formula; system; theory; remark; Fermi-referenced Mo 3d5/2 XPS binding energy calibrated to a single measured peak [eV]; ΔEB(Mo 3d5/2) relative to the substrate line [eV]
Mo(110) with one threefold-site O atom per two top-layer Mo atoms (2×1 periodicity); "surface Mo atom (bonded to 2 O and 10 Mo, and to O of the adsorbate; 1.1 Å below the adsorbate-free surface's top heavy atom) beside reacted SiMe3(OMe) (split into C3H9Si (on O) and CH3O (on Mo)), θ = 0.89 nm⁻²"; PBEsol ΔSCF on r²SCAN+rVV10 geometries; "its lab check passed, but had no case like this; other products may be lower"; 228.32; 0.42